Simulation summary

* Cs2PtPo2 (#71): r2SCAN shifted to the HSE06 gap + spin-orbit coupling computed onset above band gap 0.68 eV, onset of direct absorption at 10 per μm 1.92 eV, efficiency of an ideal solar cell 0.5 μm thick by direct absorption 14.6 %
* Y2SiAt2 (#166): r2SCAN+rVV10 shifted to the HSE06 gap computed onset above band gap 0.49 eV, onset of direct absorption at 10 per μm 0.99 eV, efficiency of an ideal solar cell 0.5 μm thick by direct absorption 9.4 %